DFT results

According to r²SCAN+rVV10, an F atom (bonded to Mo; accepting an H bond from O; F-Mo 1.95 Å) of intact adsorbed MoF6 on amorphous Al2O3 bearing 7.2 OH groups per square nanometer (coverage = 0.90/nm2) (remark: one small patch, and a learned potential made the glass; the surface is metastable, as it has a lower form; includes a rearrangement of the slab; at best metastable, as a reacted form is lower; a bond of the surface opens) has a H···acceptor distance of the hydrogen bond accepted from O of 2.01 Å and a z coordinate relative to the highest non-hydrogen atom of the slab without adsorbate of -0.9 Å.